First-principles data

| formula | symmetry | theory | remark | formation energy [eV atom⁻¹] |
|---|---|---|---|---|
| OsCu3 | P4/mmm | PET-OMat-S (machine-learned potential) | - | 0.26 |
| Mg<sub>6</sub>S<sub>5</sub>Se | P3m1 | WC | - | -1.40 |
| HgGa<sub>5</sub> intermetallic | P-6m2 | DFT-LDA | - | 0.09 |
| titanium niobium nitride (TiNb<sub>2</sub>N<sub>3</sub>) | I4/mmm | DFT-LDA | doubtful: it includes the strain energy of another functional's geometry | -1.66 |
| La<sub>2</sub>Ag<sub>3</sub>Cu<sub>3</sub>Al<sub>4</sub> intermetallic | Amm2 | DFT-LDA | doubtful: it includes the strain energy of another functional's geometry | -0.34 |
| rubidium silver manganese oxide (Rb<sub>2</sub>Ag<sub>4</sub>Mn<sub>2</sub>O<sub>5</sub>) | P2<sub>1</sub>/c | PBE+U | - | -1.03 |
| NaBTe<sub>2</sub> | Amm2 | DFT (PBE) | - | -0.05 |
| NiCu<sub>7</sub> intermetallic | Cmmm | MACE-MPA-0 (machine-learned potential) | - | 0.00 |
| vanadium nickel silicide (VNiSi) | F-43m | WC | - | -0.36 |
| nickel titanium silicide (Ni<sub>4</sub>TiSi<sub>3</sub>) | R3 | RPBE | - | -0.43 |
| ordered AuCl<sub>0.8</sub>Br<sub>0.2</sub> | I4/mmm | DFT (PBEsol) | - | 0.18 |
| TaAs | P63/mmc | DFT (PBEsol) | doubtful: it includes the strain energy of another functional's geometry | -0.50 |